| Compound | Case | Functional | Remark | Log10 of the forward rate constant in s⁻¹ (200 °C) | Log10 of the forward rate constant in s⁻¹ (300 °C) | Log10 of the forward rate constant in s⁻¹ (400 °C) |
|---|---|---|---|---|---|---|
| reaction Rh(C2H4)2(Cp)* → Rh(cyclo[CCHCHCHCH])(C2H4)2* + H* on Rh(211) precovered with 7.9 NH per nm² | 1.78 nm² of surface per periodic cell | harmonic transition-state theory on RPBE//rev-vdW-DF2 | may be too fast, as any rise to the separated fragments isn't counted; the reactant is unbound in this method, so this means little | -2.2 | 0.3 | 2.1 |